{"formula": "Nb2N", "sg": "P-31m", "case": "bismuth diffusing by the vacancy mechanism, on Nb's site, paired with a vacancy of Nb", "xc": "DFT (r2SCAN)", "remark": "not checked against measurements; activation energies built on it missed their lab check", "migration barrier within the (001) plane [eV]": 4.26, "upper bound on the migration barrier for three-dimensional diffusion [eV]": 4.72, "maximum saddle-point energy of the dopant-moving jumps, with the lowest dopant–vacancy pair as zero [eV]": 4.25}
{"formula": "TiSi2", "sg": "Cmcm", "case": "manganese diffusing by the vacancy mechanism, on Ti's site, paired with a vacancy of Ti, axes a < c < b", "xc": "RPBE on r2SCAN geometries", "remark": "not checked against measurements; an upper bound; activation energies built on it missed their lab check", "activation energy for migration in the [100] direction [eV]": 4.18, "in-plane (010) migration barrier, upper bound [eV]": 4.60, "upper bound on the migration barrier for three-dimensional diffusion [eV]": 6.13, "maximum saddle-point energy of the dopant-moving jumps, with the lowest dopant–vacancy pair as zero [eV]": 3.01}
{"formula": "Nb4N3", "sg": "I4/mmm", "case": "osmium diffusing by the vacancy mechanism, on Nb's site, paired with a vacancy of Nb", "xc": "optB86b-vdW on r2SCAN geometries", "remark": "not checked against measurements; activation energies built on it missed their lab check", "migration barrier within the (001) plane [eV]": 3.19, "upper bound on the migration barrier for three-dimensional diffusion [eV]": 4.13, "maximum saddle-point energy of the dopant-moving jumps, with the lowest dopant–vacancy pair as zero [eV]": 2.82}
{"formula": "diffusion of the pair of substitutional Ag and a vacancy on Ni sites along the Σ5 (310)[001] symmetric tilt grain boundary in CsCl-type NiAl", "xc": "DFT (r2SCAN)", "remark": "not checked against measurements; a lower path may exist", "energy barrier to migration along [001] [eV]": 2.16}
{"formula": "Ta", "sg": "P42/mnm", "case": "Ir migration by the interstitial mechanism", "xc": "RPBE on r2SCAN geometries", "remark": "not checked against measurements; activation energies built on it missed their lab check", "activation energy for migration in the [001] direction [eV]": 0.85, "activation energy for migration in three dimensions [eV]": 1.18}
{"formula": "migration of the complex of substitutional S and a vacancy on Al sites along the Σ3 (112) symmetric tilt grain boundary about [1-10] in CsCl-structured IrAl", "xc": "DFT (r2SCAN)", "remark": "not checked against measurements", "energy barrier to migration along [1-10] [eV]": 2.87, "energy barrier to migration along [11-1] [eV]": 3.69, "lowest activation energy for migration along the boundary minus that in the bulk [eV]": 0.78, "migration barrier in the easiest direction minus the bulk's, plus the segregation energy [eV]": -0.36}
{"formula": "V2N", "sg": "P-31m", "case": "Pd migration by the interstitial mechanism", "xc": "RPBE on r2SCAN geometries", "remark": "not checked against measurements", "migration barrier within the (001) plane [eV]": 1.85, "activation energy for migration in three dimensions [eV]": 2.89, "highest saddle-point energy along the Pd diffusion path relative to bulk Pd [eV]": 6.77}
{"formula": "diffusion of the pair of substitutional Ni and a vacancy on Si sites along the (114)[1-10] symmetric tilt grain boundary in C11b MoSi2", "xc": "RPBE", "remark": "not checked against measurements", "energy barrier to migration along [1-10] [eV]": 1.65, "energy barrier to migration along [22-1] [eV]": 4.12, "lowest activation energy for migration along the boundary minus that in the bulk [eV]": 1.24}
{"formula": "rutile GeO2", "sg": "P42/mnm", "case": "Ar migration by the interstitial mechanism, path: the lowest for long-range travel along one line, charge 0", "xc": "hybrid DFT (HSE06)", "remark": "not checked against measurements", "migration barrier Em [eV]": 0.22, "activation volume for migration (positive when the barrier increases with pressure) [Å³]": 1.4, "strain derivative of the migration barrier for biaxial strain in the (001) plane (tensile positive) [meV/%]": -27, "minimum strain derivative of the migration barrier over orientations, uniaxial stress along [100] (tensile strain positive) [meV/%]": -57, "upper limit over orientations of the slope of hopping barrier versus tensile strain, uniaxial loading along [100] [meV/%]": 42}
{"formula": "diffusion of the interstitial B along the coincidence interface of tetragonal MoSi2(110) with N-terminated TiN(111)", "case": "matched at 4:9 surface cells, rotated by 0.1°, TiN strained by 0.9% and 0.6%", "xc": "DFT (PBEsol)", "remark": "the same calculation in r2SCAN missed its lab check; an idealized interface; some host atoms leave their sites in the lowest form", "energy barrier to migration along [-111] [eV]": 2.59, "Ea for in-plane migration perpendicular to [-111] [eV]": 2.59, "lowest activation energy for migration along the boundary minus that in the bulk [eV]": 0.64, "migration barrier in the easiest direction minus the bulk's, plus the segregation energy [eV]": -1.99}
{"formula": "diffusion of the pair of substitutional Al and a vacancy on Ta sites along the (0001) twin boundary in WC-type TaN", "xc": "DFT (r2SCAN)", "remark": "not checked against measurements", "energy barrier to migration along [11-20] [eV]": 3.46, "energy barrier to migration along [-1100] [eV]": 3.46}
{"formula": "RuSi", "sg": "Pm-3m", "case": "beryllium diffusing by the vacancy mechanism, on Si's site, paired with a vacancy of Si", "xc": "RPBE on r2SCAN geometries", "remark": "not checked against measurements; activation energies built on it missed their lab check", "activation energy for migration in three dimensions [eV]": 1.87, "maximum saddle-point energy of the dopant-moving jumps, with the lowest dopant–vacancy pair as zero [eV]": 1.26}
{"formula": "Pd2Si", "sg": "P-62m", "case": "copper diffusing by the vacancy mechanism, on Pd's site, paired with a vacancy of Pd", "xc": "DFT (r2SCAN)", "remark": "not checked against measurements; activation energies built on it missed their lab check", "activation energy for migration in the [001] direction [eV]": 0.90, "upper bound on the migration barrier for three-dimensional diffusion [eV]": 0.94, "maximum saddle-point energy of the dopant-moving jumps, with the lowest dopant–vacancy pair as zero [eV]": 0.85}
{"formula": "IrO2", "sg": "P42/mnm", "case": "rhodium diffusing by the vacancy mechanism, on Ir's site, paired with a vacancy of Ir", "xc": "optB86b-vdW on r2SCAN geometries", "remark": "not checked against measurements; activation energies built on it missed their lab check", "activation energy for migration in the [1-10] direction [eV]": 4.37, "in-plane (001) migration barrier, upper bound [eV]": 4.48, "upper bound on the migration barrier for three-dimensional diffusion [eV]": 4.60, "maximum saddle-point energy of the dopant-moving jumps, with the lowest dopant–vacancy pair as zero [eV]": 4.03}
{"formula": "Ta4N5", "sg": "I4/m", "case": "gold hopping between interstitial positions", "xc": "PBEsol on r2SCAN geometries", "remark": "not checked against measurements; a lower, disordered structure isn't counted", "activation energy for migration in the [001] direction [eV]": 4.27, "upper bound on the migration barrier for three-dimensional diffusion [eV]": 4.84, "highest saddle-point energy along the Au diffusion path relative to bulk Au [eV]": 10.14}
{"formula": "diffusion of the pair of substitutional Al and a vacancy on Ni sites along the (110) twin boundary in MnP-type NiSi", "xc": "DFT (r2SCAN)", "remark": "not checked against measurements; a path might leave an antisite behind", "energy barrier to migration along [001] [eV]": 2.18, "energy barrier to migration along [1-10] [eV]": 2.18, "lowest activation energy for migration along the boundary minus that in the bulk [eV]": -0.05, "migration barrier in the easiest direction minus the bulk's, plus the segregation energy [eV]": -1.09}
{"formula": "TaB2", "sg": "P6/mmm", "case": "rhenium diffusing by the vacancy mechanism, on Ta's site, paired with a vacancy of Ta", "xc": "optB86b-vdW on r2SCAN geometries", "remark": "not checked against measurements; activation energies built on it missed their lab check", "migration barrier within the (001) plane [eV]": 4.89, "upper bound on the migration barrier for three-dimensional diffusion [eV]": 7.64, "maximum saddle-point energy of the dopant-moving jumps, with the lowest dopant–vacancy pair as zero [eV]": 3.85}
{"formula": "HfC", "sg": "Fm-3m", "case": "sodium hopping between interstitial positions", "xc": "DFT (r2SCAN)", "remark": "not checked against measurements", "activation energy for migration in three dimensions [eV]": 1.18, "highest saddle-point energy along the Na diffusion path relative to bulk Na [eV]": 9.87}
{"formula": "W2C", "sg": "P-31m", "case": "antimony hopping between interstitial positions", "xc": "optB86b-vdW on r2SCAN geometries", "remark": "not checked against measurements; a lower, disordered structure isn't counted", "migration barrier within the (001) plane [eV]": 0.93, "upper bound on the migration barrier for three-dimensional diffusion [eV]": 3.08, "highest saddle-point energy along the Sb diffusion path relative to bulk Sb [eV]": 9.02}
{"formula": "RuAl", "sg": "Pm-3m", "case": "Sc migration by the vacancy mechanism, starting from Sc on Ru's site and a vacancy of Ru, whose lowest pair has Sc moved to Al's site", "xc": "optB86b-vdW on r2SCAN geometries", "remark": "not checked against measurements; an upper bound; activation energies built on it missed their lab check", "activation energy for migration in three dimensions [eV]": 2.12, "maximum saddle-point energy of the dopant-moving jumps, with the lowest dopant–vacancy pair as zero [eV]": 1.62}
{"formula": "diffusion of the interstitial H along the Σ5 (210)[001] symmetric tilt grain boundary in rock-salt TiN", "xc": "DFT (PBEsol)", "remark": "not checked against measurements", "energy barrier to migration along [001] [eV]": 0.58, "energy barrier to migration along [1-20] [eV]": 2.59, "lowest activation energy for migration along the boundary minus that in the bulk [eV]": 0.26, "migration barrier in the easiest direction minus the bulk's, plus the segregation energy [eV]": -2.27}